{"formula": "Y2EuF8", "sg": "Cm, no. 8", "case": "Eu-151 Moessbauer spectrometry", "xc": "r²SCAN", "europium isomer shift referenced to EuF3 [mm/s]": -16.3, "Eu quadrupole coupling constant [mm/s]": 10.75, "zz component of the Eu electric-field-gradient tensor in its principal axis system [×10²¹ V/m²]": 8.56, "Eu quadrupolar asymmetry parameter ηQ": 0.31}
{"formula": "PtBa2", "sg": "R-3m, no. 166", "xc": "r²SCAN+rVV10", "formation energy from the elements [eV atom⁻¹]": -0.67}